Q: What does PET-OMAD-S (machine-learned potential) give for Sn3Ge3SeS3Te2 [Cm, #8]?
A: The formation energy per atom is -0.28 eV per atom.

Task: estimate the HSE result for ZnHg3S4 [Amm2, #38].
Answer: formation energy per atom -0.38 eV per atom

Q: What does HSE give for CsAgH3 [I4/mmm] (remark: without LO-TO splitting)?
A: The maximum zone-center phonon frequency (no LO-TO splitting) is 1822 cm-1.

Task: estimate the r2SCAN+D3(BJ) result for Na2YAsO4 [P2/m, #10].
Answer: formation energy per atom -2.15 eV per atom

Q: What does r2SCAN+D3(BJ)-ATM give for Ba4N2HCl [R-3m, #166] (remark: without LO-TO splitting)?
A: The maximum zone-center phonon frequency (no LO-TO splitting) is 751 cm-1.

Task: estimate the PBEsol+SOC result for NaGdSe2 [R-3m, #166].
Answer: largest single-site spin moment (m_max) 6.731 μ_B and maximum absolute m_orb over all atomic sites 0.044 μ_B

Q: What does r²SCAN give for Ga3AlPBi2As [Pmm2, #25]?
A: The mean bond length at the Bi site for 4-fold coordination is 2.684 Å.

Task: estimate the PET-OMat-S (machine-learned potential) result for TiAu2Cu [P4/mmm, #123].
Answer: softest optical mode frequency at q = 0 (negative if unstable) 77.43 cm-1

Task: estimate the TASK result for SrBiPO6 [P312, #149].
Answer: average electron effective mass 0.65 m0

Experimentally, unstrained Mg3V2O8 (Cmce) has an optical gap of 3.85 eV (fundamental absorption boundary, optical absorption).
Task: estimate the mBEEF result for Mg3V2O8 [Cmce, #64] (+3.6% uniaxial strain along [001]).
Answer: calculated minimum direct band gap 3.662 eV

Q: What does WC give for CsSbSTe [R3m]?
A: The reciprocal of the direction-averaged inverse hole effective mass is 0.561 m0.

Task: estimate the GGA-PBEsol result for TiCu2Al [P4/mmm, #123].
Answer: density of states within about 0.2 eV of the Fermi energy 0.825 states/eV per atom, mean carrier speed at the Fermi energy 3.375 10⁵ m/s, directionally averaged bare plasma frequency 4.706 eV, ω_p (basal plane) 3.745 eV, intraband plasma energy for polarisation parallel to the c axis 6.195 eV and direction-averaged ρλ 8.473 10⁻¹⁶ Ω m²

Task: estimate the GGA-PBEsol result for Sn2Cd3SSe4 [R3m, #160] (remark: without LO-TO splitting).
Answer: maximum zone-center phonon frequency (no LO-TO splitting) 206 cm-1

Task: estimate the HISS+SOC result for Pd2AuSn2 [P-3m1, #164].
Answer: calculated energy gap 0.00 eV

Q: What does HSE06+D3(BJ) give for Hg2AsI2 [P-1]?
A: The bulk modulus B is 19 GPa.

Q: What does MS-B86bl give for GdScO2 [R-3m, #166]?
A: The volume per atom is 17.7 Å3/atom.